Computed values

Formula, Space group, Case, Theory, Remark, Result, lab value
Hg2SbI2, "P-1, no. 2", -, HSE06+D3(BJ), -, lowest zone-center optical phonon frequency (negative if imaginary) 24.60 cm-1, -
PbMn4Nb, "F-43m, no. 216", -, HSE06, -, formation enthalpy 0.22 eV per atom, -
K4IBrCl2F4, Amm2, -1.5% biaxial strain in the (001) plane, PBEsol, -, static dielectric constant κ 7.7, -
In2BiSbSe4Te2, Cm, -, r2SCAN+D3(BJ), -, average bond length from Sb to its 6 closest atoms 3.000 Å; average bond length from Bi to its 6 closest atoms 3.029 Å, -
CuRu5, "P-62m, no. 189", -, r2SCAN, -, theoretical density 11.91 g/cm3; nearest-neighbor distance averaged over all atoms 2.611 Å; lattice parameter a 4.629 Å; cell length c 4.274 Å; mean distance between the copper site and the 12 closest atoms 2.640 Å, -
TiGeSi, F222, -, LAK, -, DOS near EF (about ±0.2 eV) 0.345 states/eV per atom, -
NiCoTe2O2, "P4mm, no. 99", -, LDA+U, -, magnetic moment 0.47 Bohr magnetons per atom, -
HgZn3Ti4, "I4/mmm, no. 139", -, HSE06, -, theoretical energy gap 0.00 eV, -
MoVTi6C4, "R3m, no. 160", -, HSE06, -, DOS near EF (about ±0.4 eV) 0.501 states/eV per atom, -
Ag4CaP2, "Cmmm, no. 65", -, SOGGA, -, average volume per atom 17.4 Å³/atom, -
V2SiMoC4, "P3m1, no. 156", -, BLYP, -, DOS near EF (about ±0.2 eV) 0.561 states/eV per atom, -
Cu2LaSi3, "P6/mmm, no. 191", -, HSEsol, -, lowest zone-center optical phonon frequency (negative if imaginary) 109.5 cm-1, -
NiPtIr2, "I-4m2, no. 119", -, r2SCAN+rVV10, -, average volume per atom 13.5 Å³/atom, -
B20 PtAl, P213, +1.2% uniaxial strain along [111], MACE-MPA-0 (machine-learned potential), -, lowest zone-center optical phonon frequency (negative if imaginary) 84.13 cm-1, -
CdSrO2, "R-3m, no. 166", -, PBEsol, doubtful, reciprocal of the direction-averaged inverse hole effective mass 0.971 m_e, -
Cu2SiS3, "Imm2, no. 44", (010) in-plane biaxial strain of -2.25%, LDA, -, average volume per atom 16.2 Å³/atom, -
Ti3V3Mo2WCo3, Imm2, -, SevenNet-0 (machine-learned potential), -, incompressibility 204 GPa, -
Ru2GeSn, "P4/mmm, no. 123", -, PET-OMat-S (machine-learned potential), -, elastic stiffness coefficient c44 29.80 GPa; Poisson's ratio from the Hill-averaged bulk and shear moduli 0.372; vL (polycrystal) 4.877 km/s; aggregate shear-wave velocity VS 2.199 km/s; Debye temperature ΘD from the average sound velocity 296.0 K, -
cadmium telluride, -, -, r2SCAN, -, lattice parameter a 6.558 Å; theoretical density 5.652 g/cm3; nearest-neighbor distance averaged over all atoms 2.840 Å; minimum first-shell distance around Cd 2.840 Å; longest Cd–neighbour distance in the first coordination sphere 2.840 Å, "a = 6.477 Å (cubic), density = 5.849 g/cm³"
BeHgCd2S4, "R3m, no. 160", -, PBEsol, -, effective mass of electrons 0.12 m_e, -
BSi2P, I-42d, at 6 GPa, vdW-DF3-opt1, without LO-TO splitting, highest Γ-point phonon frequency 800 cm-1, -
CsF2, "I4/mmm, no. 139", -, HISS, doubtful: the differences between the cells may be largely numerical noise or rounding; without LO-TO splitting, highest Γ-point phonon frequency 302 cm-1, -
Y2BC3, "Imm2, no. 44", -, r2SCAN+SOC, doubtful: it includes the strain energy of another functional's geometry, formation enthalpy 0.12 eV per atom, -
Ra2NaO6Br, "Fm-3m, no. 225", -, N12-SX, -, theoretical energy gap 2.89 eV, -